Simulation summary

the CCF2 adsorbate on Rh(100) was studied in rev-vdW-DF2 (remark: this method missed its lab check), where its formation energy E_f with respect to gaseous CH4, HF and H2 equals 2.88 eV.
Within r2SCAN+rVV10//rev-vdW-DF2, hydrogen atom on ruthenium (10-15) at a Me-amd precoverage of 2.4 per nm² (1.69 nm² cell, Me-amd: N,N'-dimethylacetamidinate) (remark: the same calculation in rev-vdW-DF2 missed its lab check on clean surfaces) is found to have a formation energy with H2(g) as the reference state of -0.68 eV.
an O vacancy near the interface of HfO2/SiO2 on Si(001) (model 2) (1.6 Å into the amorphous SiO2 from interface 3, the second interface of SiO2 with HfO2, at a site bonded to 1 Hf + 2 Si, Fermi level at the VBM of Si, against O2 molecules) was studied in HSE06 hybrid DFT (remark: one site in one model; not checked against measurements), where its formation energy of the defect with charge q = +1 equals 7.44 eV and its formation energy of the defect with charge q = 0 equals 5.67 eV.
Within r2SCAN+rVV10//rev-vdW-DF2, HCO adsorbed on Al/Cu-terminated θ-CuAl2(101) (remark: the same calculation in rev-vdW-DF2 missed its lab check; the surface itself rearranges) is found to have a formation energy E_f with respect to gaseous CH4, H2O and H2 of 1.55 eV.
Within r2SCAN+rVV10//rev-vdW-DF2, Ti(CH3)Cl adsorbed on Si/Ti-terminated Ti5Si3(0001) (remark: the same calculation in rev-vdW-DF2 missed its lab check; run without spin, with rev-vdW-DF2's change with spin added; the program warned about an electronic state) is found to have a ΔE_form (ref. Ti(s), CH4(g), HCl(g), H2(g)) of -2.77 eV.
CH3CH2O adsorbed on Ir(111) with an Cl precoverage of 7.8 nm⁻² (slab area 1.03 × 10⁻¹⁴ cm² per cell) was studied in r2SCAN+rVV10//rev-vdW-DF2 (remark: the same calculation in rev-vdW-DF2 missed its lab check on clean surfaces; the layer rearranges into a higher form than its reference, and a lower one may exist; the search may have missed a lower arrangement of the layer), where its formation energy E_f with respect to gaseous CH4, H2O and H2 equals 2.24 eV and its ΔΔE_ads vs. clean surface (positive = weaker binding) equals 0.76 eV.
Within r2SCAN+rVV10//rev-vdW-DF2, CH3CHI adsorbed on ethylbenzene-precovered Mo(110) (1.7 PhEt/nm²) (1.75 nm² cell, PhEt: ethylbenzene) (remark: the same calculation in rev-vdW-DF2 missed its lab check on clean surfaces; an adsorbed state may be short-lived; the search may have missed a lower arrangement of the layer) is found to have a formation energy E_f with respect to gaseous CH4, HI and H2 of 2.58 eV.
Within optB88-vdW//rev-vdW-DF2, O_ad on the Si-terminated tetragonal WSi2(112) slab already carrying Si adatoms at an areal density of 14.5 nm⁻² (slab area 1.24 × 10⁻¹⁴ cm² per cell) (remark: the same calculation in rev-vdW-DF2 missed its lab check on clean surfaces; the surface itself rearranges; the layer rearranges into a lower form than its reference; an adsorbed state may be short-lived; the search may have missed a lower arrangement of the layer) is found to have a ΔEf [H2O(g)/H2(g) reference] of -1.71 eV and a ΔΔE_ads vs. clean surface (positive = weaker binding) of -0.64 eV.
CHC(CH)N adsorbed on Co/Si-terminated CoSi2(110) was studied in RPBE//rev-vdW-DF2 (remark: the same calculation in rev-vdW-DF2 missed its lab check), where its formation energy E_f with respect to gaseous CH4, NH3 and H2 equals 4.53 eV.
Within PBEsol on r2SCAN geometries, the neutral Nb vacancy (VNb) in NbSi2 (niobium disilicide) (P6222, #180) (Δμi ≤ 0 and vacancy E_f ≥ 0 as the only bounds on the rich limits, no limits from other compounds) (remark: not checked against measurements) is found to have an E_f (Nb-rich) of 3.84 eV and an E_f (Si-rich) of 1.87 eV.
Within HISS, an O vacancy near the interface of amorphous La2O3 on amorphous SiO2 (0.5 Å into the amorphous La2O3 from interface 1, at a site bonded to 2 La + 1 Si, Fermi level at the VBM of amorphous La2O3, against O2 molecules) (remark: one site in one model; not converged with the cell's size; not checked against measurements) is found to have a formation energy of the defect with charge q = +1 of 3.24 eV.
Within HSE06 hybrid DFT, Cl-doped amorphous Ga-Zn-O (one Cl_O, Ga:Zn = 1:1) (for EF at the conduction band minimum and ½Cl2 and ½O2 reservoirs, at the oxygen site formerly bound to gallium at 1.85 and 1.89 Å and zinc at 1.97 Å) (remark: a learned potential made the glass; not checked against measurements; one site in one model; includes a lasting rearrangement of the glass) is found to have a formation energy at charge -1 of 2.96 eV.